[RPBE-D3(0) on r²SCAN+rVV10 geometries] system of one He atom and an unsupported 1H-MoTe2 monolayer with one vacant Te site in its upper face (remark: r2SCAN+rVV10 missed its lab check on the few such cases measured; partly strain, at r2SCAN+rVV10's lattice constant): energy relative to the free gas (at the transition state for passing through) = 3.98 eV, barrier to pass through the sheet from its physisorption well on the upper side = 4.02 eV
[rev-vdW-DF2 on r²SCAN+rVV10 geometries] single N2 molecule on free-standing 1H-MoS2 monolayer with a nearest top-bottom pair of S vacancies (remark: r2SCAN+rVV10 missed its lab check on the few such cases measured; the gas bonds to the opening on its way, and may stay there; the molecule can also react with the sheet; partly strain, at r2SCAN+rVV10's lattice constant): energy relative to the free gas (at the transition state for passing through) = 0.72 eV, barrier to pass through the sheet from its physisorption well = 0.85 eV
[RPBE-D3(0) on r²SCAN+rVV10 geometries] lone NH3 molecule on free-standing monolayer h-BN with a 13-atom three-ring hole centred on one B, each of its 9 rim atoms carrying one H (remark: r2SCAN+rVV10 missed its lab check on the few such cases measured; partly strain, at r2SCAN+rVV10's lattice constant; only a gas that has settled in a well meets a barrier): energy relative to the free gas (at the transition state for passing through) = -0.294 eV
[r²SCAN+rVV10] one HF molecule on free-standing graphene with a trivacancy (remark: r2SCAN+rVV10 missed its lab check on the few such cases measured; bonds of the sheet break open; one such state, which may not be the lowest): energy relative to the free gas (dissociated and chemisorbed) = -2.20 eV
[RPBE-D3(0) on r²SCAN+rVV10 geometries] one Ar atom on free-standing monolayer 1H-MoS2 with a double S vacancy spanning both faces at minimum separation (remark: r2SCAN+rVV10 missed its lab check on the few such cases measured; bonds of the sheet break open; new bonds form within the sheet; partly strain, at r2SCAN+rVV10's lattice constant): energy relative to the free gas (at the transition state for passing through) = 6.77 eV, barrier to pass through the sheet from its physisorption well = 6.91 eV
[rev-vdW-DF2 on r²SCAN+rVV10 geometries] one Ar atom on free-standing graphene with a four-atom hole (one C and its three neighbours) (remark: r2SCAN+rVV10 missed its lab check on the few such cases measured; partly strain, at r2SCAN+rVV10's lattice constant): energy relative to the free gas (at the transition state for passing through) = 5.07 eV
[r²SCAN+rVV10] one O2 molecule on defect-free suspended single-layer InSe (remark: r2SCAN+rVV10 missed its lab check on the few such cases measured; bonds of the sheet break open; one such state, which may not be the lowest): energy relative to the free gas (dissociated and chemisorbed) = -3.68 eV